- Cu2V0.5As1.5O7 (space group C2/c, monoclinic), chemically disordered alloy: r²SCAN average V–O bond length 1.72 Å, average As–O bond length 1.69 Å
- Ti0.25Hf0.75Si (space group Pnma), random alloy: r²SCAN average Ti–Si bond length 2.69 Å, average Hf–Si bond length 2.73 Å
- HfZrC (Hf fraction 0.233) (space group Fm-3m, cubic), chemically disordered alloy: r²SCAN average Hf–C bond length 2.34 Å, average Zr–C bond length 2.35 Å
- Ba3Bi0.75Sb0.25N (space group P6_3/mmc, hexagonal), chemically disordered alloy: r2SCAN+rVV10 average Ba–Bi bond length 3.92 Å, average Ba–Sb bond length 3.91 Å
- AlSbAs (As fraction 0.636) (space group F-43m, cubic), chemically disordered alloy: r2SCAN+rVV10 average Al–Sb bond length 2.63 Å, average Al–As bond length 2.48 Å
- (Sb0.875Bi0.125)2Se3 (space group Pnma, orthorhombic), chemically disordered alloy: r2SCAN+rVV10 average Sb–Se bond length 2.78 Å, average Bi–Se bond length 2.87 Å
- W0.641Sn0.359S2 (space group R3m), random alloy: r2SCAN+rVV10 (remark: The semilocal gap was 0.05 eV narrower at other k-points than at the end members' valleys, so the gap is too wide by about that) average W–S bond length 2.43 Å, average Sn–S bond length 2.60 Å
- In2Si0.5Ge1.5O7 (space group C2/m), random alloy: r²SCAN average Si–O bond length 1.63 Å, average Ge–O bond length 1.75 Å
- Ba2VAsO7 (space group P-1, triclinic), chemically disordered alloy: r²SCAN average V–O bond length 1.72 Å, average As–O bond length 1.70 Å
- Y0.65Sc0.35VO4 (space group I41/a), random alloy: r²SCAN average Y–O bond length 2.35 Å, average Sc–O bond length 2.26 Å
- Cu2ZnSi0.125Sn0.875S4 (space group Pmn2_1, orthorhombic), chemically disordered alloy: r²SCAN average Si–S bond length 2.17 Å, average Sn–S bond length 2.43 Å
- Ca(Lu0.875Al0.125)2O4 (space group Pnma, orthorhombic), chemically disordered alloy: r²SCAN average Lu–O bond length 2.23 Å, average Al–O bond length 2.05 Å
- Sn0.111Hf0.889Se2 (space group P-3m1, trigonal), chemically disordered alloy: r2SCAN+rVV10 average Sn–Se bond length 2.71 Å, average Hf–Se bond length 2.67 Å
- Y0.25Mg0.75B2 (space group P6/mmm, hexagonal), chemically disordered alloy: r²SCAN average Y–B bond length 2.60 Å, average Mg–B bond length 2.56 Å
- Cu2Zn0.5Co0.5GeS4 (space group I-42m, tetragonal), chemically disordered alloy: r²SCAN average Zn–S bond length 2.35 Å, average Co–S bond length 2.29 Å
- HgZnSe (Hg fraction 0.371) (space group F-43m, cubic), chemically disordered alloy: r2SCAN+rVV10 average Hg–Se bond length 2.64 Å, average Zn–Se bond length 2.45 Å
- Ga0.933Mn0.067Sb (space group F-43m, cubic), chemically disordered alloy: r2SCAN+rVV10 average Ga–Sb bond length 2.64 Å, average Mn–Sb bond length 2.67 Å
- Fe3B0.25C0.75 (space group Pnma, orthorhombic), chemically disordered alloy: r²SCAN average Fe–B bond length 2.14 Å, average Fe–C bond length 2.10 Å
- (Ag0.125Cu0.875)2CdGeS4 (space group Pmn2_1, orthorhombic), chemically disordered alloy: r²SCAN average Ag–S bond length 2.51 Å, average Cu–S bond length 2.30 Å
- ZnGe(As0.107P0.893)2 (space group I-42d, tetragonal), chemically disordered alloy: r²SCAN average Zn–As bond length 2.43 Å, average Zn–P bond length 2.36 Å, average Ge–As bond length 2.41 Å, average Ge–P bond length 2.34 Å
- InPAs (As fraction 0.756) (space group F-43m, cubic), chemically disordered alloy: r2SCAN+rVV10 average In–P bond length 2.56 Å, average In–As bond length 2.63 Å
- Ti0.95Zr0.05O2 (space group Pbca, orthorhombic), chemically disordered alloy: r²SCAN average Ti–O bond length 1.96 Å, average Zr–O bond length 2.07 Å
- (Fe0.375In0.625)2O3 (space group R-3c, rhombohedral), chemically disordered alloy: r2SCAN+U average Fe–O bond length 2.07 Å, average In–O bond length 2.18 Å
- ZnSe0.929O0.071 (space group P6_3mc, hexagonal), chemically disordered alloy: r²SCAN average Zn–Se bond length 2.45 Å, average Zn–O bond length 2.07 Å
- Zr0.733Y0.267N (space group Fm-3m, cubic), chemically disordered alloy: r²SCAN average Zr–N bond length 2.31 Å, average Y–N bond length 2.37 Å
- RhAl0.733Zn0.267 (space group Pm-3m, cubic), chemically disordered alloy: r²SCAN average Rh–Al bond length 2.57 Å, average Rh–Zn bond length 2.59 Å
- Hf0.5Mg0.5Rh (space group Pm-3m), random alloy: r²SCAN average Hf–Rh bond length 2.74 Å, average Mg–Rh bond length 2.76 Å
- ZnSn0.25Ge0.75P2 (space group I-42d, tetragonal), chemically disordered alloy: r²SCAN average Sn–P bond length 2.50 Å, average Ge–P bond length 2.34 Å
- Gd2Sn0.5Ru1.5O7 (space group Fd-3m, cubic), chemically disordered alloy: r²SCAN average Sn–O bond length 2.06 Å, average Ru–O bond length 2.01 Å
- Sc0.25Mn0.75B2 (space group P6/mmm), random alloy: r²SCAN average Sc–B bond length 2.40 Å, average Mn–B bond length 2.36 Å
- Fe0.5Ni0.5Si (space group P2_13, cubic), chemically disordered alloy: r²SCAN average Fe–Fe nearest-neighbor distance 2.74 Å, average Fe–Ni bond length 2.72 Å, average Fe–Si bond length 2.35 Å, average Ni–Ni nearest-neighbor distance 2.69 Å, average Ni–Si bond length 2.39 Å
- ScInSi2O7 (space group C2/m), random alloy: r²SCAN average Sc–O bond length 2.13 Å, average In–O bond length 2.17 Å